HISS gives interstitial O near the interface of orthorhombic Hf0.5Zr0.5O2(100) on amorphous SiO2 (1.3 Å into the amorphous SiO2 from interface 1, bonded to 1 O + 1 Si at charge 0, bonded to 1 Hf + 1 Si at charge -2) (remark: one site in one model; shallow levels aren't counted) a q$_{stable}$ at E$_F$ = E$_{VBM}$ of orthorhombic Hf$_{0.5}$Zr$_{0.5}$O$_2$ of 0.00 e and a stable charge state with the Fermi level at the CBM of orthorhombic Hf$_{0.5}$Zr$_{0.5}$O$_2$ of -2 e.
HISS predicts that an O vacancy near the o-Hf$_{0.5}$Zr$_{0.5}$O$_2$(100)/a-Al$_2$O$_3$ interface (2.1 Å into the orthorhombic Hf0.5Zr0.5O2 from interface 1, at a site bonded to 2 Hf + 1 Zr) (remark: one site in one model; shallow levels aren't counted) has a q$_{stable}$ at E$_F$ = E$_{VBM}$ of orthorhombic Hf$_{0.5}$Zr$_{0.5}$O$_2$ of 2 e and a stable charge state with the Fermi level at the CBM of orthorhombic Hf$_{0.5}$Zr$_{0.5}$O$_2$ of -2 e.